crystal; space group; system; functional; result; measured
Li2AgBi; Fm-3m; -; DFT-PBEsol; bulk modulus K 46 GPa; -
CuCrTe2; P-3m1; -; AM05; magnetic moment 0.8 μB per atom; -
Y3CF5; P-62m; 2 GPa; DFT-PBEsol; volume 14 A^3/atom; -
Ru3Co2Ni; P4/mmm; -; DFT-PBE; lowest ω_opt(Γ) (< 0 if imaginary) 136.5 cm⁻¹; -
Ni6MoSi6; P6/mmm; -; optB86b-vdW; volume 12 A^3/atom; -
SiO2; P6_422; -2.4% (0001) biaxial strain, out-of-plane dimension fixed; BKS (force field); "strain energy 18.03 meV atom⁻¹; mean biaxial stress (tension positive) -9.003 GPa"; -
CdHgSe2; R3m; -; r²SCAN+rVV10; volume 29 A^3/atom; -
Na4SrS2F2; P4/mmm; -; HSE06@PBE; computed VBM–CBM gap 2.7 eV; -
tetragonal BiOBr; P4/nmm; -; HSE06@PBE; computed direct band gap 3.268 eV; smallest direct gap 3.0 eV (293 K, optical absorption)
In2AlAs2Sb; Imm2; uniaxial [001] strain of +1.2%; DFT-r2SCAN; "strain energy 0.706 meV atom⁻¹; uniaxial stress (+ tensile, − compressive) 0.670 GPa"; -
InGa3Se4; Cm; biaxially strained by -1.6% in the (100) plane; r²SCAN+D3(BJ); "longest Ga bond length in the first coordination shell 2.573 angstrom; strain perpendicular to the (100) plane 1.067 %"; -
GeSiN2O; P1; P1 ordering, 52% unlike pairs; DFT-HSE06; computed VBM–CBM gap 5.1 eV; -
MnFe2Co; Pmmm; uniaxial [100] strain of -0.75%; DFT-PBE; "mean Fermi velocity ⟨vF⟩ 2.629 10⁵ m/s; spin polarization near EF 54.42 %; maximum spin magnetic moment on a single atom 2.494 Bohr magnetons; strain energy 0.316 meV atom⁻¹; uniaxial stress (+ tensile, − compressive) -1.220 GPa"; -
MoSSe; -; sheet, -1.5% uniaxial strain in its plane, at right angles to a shortest lattice vector; DFT-PBE; electron effective mass 0.54 m₀; -
CdF2; -; freestanding sheet; DFT (LDA); hole conductivity effective mass (directional harmonic mean) 1.522 m₀; -
chalcopyrite CuAlS2; I-42d; -; DFT-PBE; hole conductivity effective mass (directional harmonic mean) 0.726 m₀; hole mass 1.1 m_e (single crystal, heavy holes, topmost valence band V1, from exciton translation mass 1.0-1.3, exciton reflectivity analysis)